DFT results

Zn2Sn2S3Se in Cm by PBEsol -> mean distance from the Zn site to its 6 nearest neighbours 2.897 Å
indium zinc arsenide InZnAs2 in P2/m by r2SCAN -> mean distance from the Zn site to its 6 nearest neighbours 2.713 Å
zinc lead iodide ZnPb2I6 in C2/m by r2SCAN+rVV10 -> mean distance from the Zn site to its 6 nearest neighbours 2.906 Å